Calculated properties

Q: What does r²SCAN+rVV10 give for the band of the O-H stretch of weakly hydrogen-bonded OH bonded to Si (the lower in wavenumber of 2 such; 2 modes per cell) at the reacting site after the step Zn-O-H* + HfCl4 → Zn-O-HfCl3* + HCl (earlier: ZnMe2 binds at O-H and loses Me as CH4, then H2O replaces the grafted group's Me with OH, releasing CH4) on α-cristobalite SiO2(101) with 4.9 single silanols per nm² (1.6 nm² cell) (remark: not checked against measurements; the product may have lower forms)?
A: The integrated IR absorption intensity per cell, polarised along the surface normal is 130 km/mol.

Q: What does r²SCAN+rVV10 give for the band of the antisymmetric Hf-O stretch of O bonded to three Hf (the 2nd highest in wavenumber of 3 such; one mode per cell) at the reacting site before the step O-H* + (O)2HfCl2* → (O)3HfCl* + HCl (earlier: HfCl4 binds at O-H and loses Cl as HCl, then the grafted group loses Cl as HCl to another O-H; one surface proton had also moved) on hydroxylated monoclinic HfO2(001), with 7.6 bridging OH per nm² (1.1 nm² cell) (remark: not checked against measurements)?
A: The integrated IR absorption intensity per cell, polarised along the surface normal is 0.4 km/mol.

Task: estimate the rev-vdW-DF2 result for the band of the bend of CH bonded to two C and two Mo (mixed with the C-C stretch of CH bonded to two C and two Mo; C-C stretch of CH bonded to two C and Mo; the 5th highest in wavenumber of 7 such; one mode per cell) at the reacting site before the step C5H5* → C5H4* + H* (earlier: Cp is adsorbed alone) on Mo(110) with no preadsorbed species (slab model with a cell area of 1.1 nm²) (remark: not checked against measurements).
Answer: integrated IR absorption intensity per cell, polarised along the surface normal 3.4 km/mol

Task: estimate the PBEsol result for the band of the symmetric C-H stretch of CH3 bonded to N (6 modes per cell) at the reacting site after the step Hf(NMe2)4 → Hf(NMe2)3* + NMe2* on bare AlN(10$\bar{1}$0) surface (slab model with a cell area of 0.9 nm²) (remark: not checked against measurements; the product may have lower forms; rough, from few k-points).
Answer: in-plane IR intensity per cell (x + y) 500 km/mol

Q: What does PBEsol give for the band of the bend of OH bonded to two Al (the higher in wavenumber of 2 such; 5 modes per cell) at the reacting site before the step O-H* + Ru(EtCp)2 → O-Ru(EtCp)* + EtCpH on (0001)-oriented α-Al$_2$O$_3$ with a hydroxylated surface (15.3 bridging OH sites/nm²) (slab model with a cell area of 1.4 nm²) (remark: not checked against measurements; rough, from few k-points)?
A: The in-plane IR intensity per cell (x + y) is 800 km/mol.

Task: estimate the rev-vdW-DF2 result for the band of the symmetric C-H stretch of CH3 bonded to C (one mode per cell) at the reacting site after the step Pt(MeCp)Me3 → Pt(MeCp)Me2* + Me* on Ru(0001)-(2×2)-O (hcp hollow, 1/4 ML) (slab model with a cell area of 1.0 nm²) (remark: not checked against measurements; the product may have lower forms).
Answer: integrated IR absorption intensity per cell, polarised along the surface normal 8.2 km/mol

Q: What does PBEsol give for the band of the bend of OH bonded to Ga and In (mixed with the C-C stretch of CH3 bonded to C; the higher in wavenumber of 2 such; 2 modes per cell) at the reacting site after the step O-H* + Si(OEt)4 → O-Si(OEt)3* + EtOH on OH-terminated amorphous InGaZnO$_4$ (6.9 OH nm⁻²) (slab model with a cell area of 1.2 nm²) (remark: not checked against measurements; one small patch, and a learned potential made the glass; the product may have lower forms; rough, from few k-points)?
A: The in-plane IR intensity per cell (x + y) is 190 km/mol.

Task: estimate the PBEsol result for the band of the rock of CH3 bonded to C (mixed with the skeletal bend at N bonded to two C and Hf; skeletal bend at Hf bonded to two Ge and three N; the 3rd highest in wavenumber of 3 such; one mode per cell) at the reacting site after the step Hf(NEtMe)4 → Hf(NEtMe)3* + NEtMe* on bare buckled-dimer Ge(100)-p(2×2) surface (slab model with a cell area of 1.3 nm²) (remark: not checked against measurements; another conformer than in r2SCAN+rVV10; the product may have lower forms).
Answer: integrated IR absorption intensity per cell, polarised along the surface normal 4.5 km/mol

Task: estimate the rev-vdW-DF2 result for the band of the Si-C stretch of CH3 bonded to Si (9 modes per cell) on silicon (111) surface terminated with one CH$_3$ group per outermost atom (slab model with a cell area of 1.2 nm²) (remark: not checked against measurements).
Answer: integrated IR absorption intensity per cell, polarised along the surface normal 23 km/mol

Task: estimate the PBEsol result for the band of the C-C stretch of CH3 bonded to C (mixed with the N-C stretch of CH3 bonded to N; one mode per cell) at the reacting site after the step N-Hf(NH2)(NEtMe)2* + NH3 → N-Hf(NH2)2(NEtMe)* + HNEtMe (earlier: Hf(NEtMe)4 binds at N-H and loses NEtMe as HNEtMe, then NH3 replaces the grafted group's NEtMe with NH2, releasing HNEtMe) on β-phase Si$_3$N$_4$ (0001) surface with areal densities of 6.0 NH$_2$/nm² and 6.0 NH/nm² (slab model with a cell area of 1.5 nm²) (remark: not checked against measurements; the product may have lower forms; rough, from few k-points).
Answer: in-plane IR intensity per cell (x + y) 41 km/mol

Q: What does PBEsol give for the band of the In-O stretch of O bonded to In and Mo (mixed with the skeletal bend at Mo bonded to As, Cl and two O; skeletal bend at In bonded to three As and O; one mode per cell) at the reacting site after the step MoO2Cl2 → MoO2Cl* + Cl* on bare InAs(110) surface (slab model with a cell area of 1.6 nm²) (remark: not checked against measurements; the product may have lower forms)?
A: The integrated IR absorption intensity per cell, polarised along the surface normal is 1.4 km/mol.

Q: What does rev-vdW-DF2 give for the band of the umbrella of CH3 bonded to Pt (2 modes per cell) at the reacting site after the step Pt(MeCp)Me3 → Pt(MeCp)Me2* + Me* on Ir(111) with no preadsorbed species (slab model with a cell area of 1.0 nm²) (remark: not checked against measurements; other bonds also changed, which the equation doesn't show; the product may have lower forms)?
A: The integrated IR absorption intensity per cell, polarised along the surface normal is 6.9 km/mol.